According to sX-LDA, Ga6AlBAs8 (Pm) has a theoretical widest gap near the Fermi level of 0.743 eV and a theoretical gap between filled and empty levels of 0.743 eV.
According to PBEsol, the neutral Rh vacancy (V_Rh) in AgRhGeS4 (Imma) (28-site supercell) has a theoretical widest gap near the Fermi level of 0.462 eV and a theoretical gap between filled and empty levels of 0.000 eV.
Measurements on undoped MgSiO3 (enstatite, Pbca) find a band gap of 8.8 eV (300 K, normal-incidence specular reflectance). At the HSE06 level, Bi at the Si position (Bi_Si) in MgSiO3 post-perovskite (Bi doping level: 25%) shows a theoretical widest gap near the Fermi level of 3.113 eV, a theoretical gap between filled and empty levels of 1.797 eV, a net spin moment of the cell of 1 μB and a largest spin moment on one atom of 0.435 μB.
According to SOGGA, Cd substituting for Ga (site 2 of 2) in Ga4Al3Sb7 (R3) (1 in 8) has a theoretical widest gap near the Fermi level of 0.576 eV and a theoretical gap between filled and empty levels of 0.000 eV.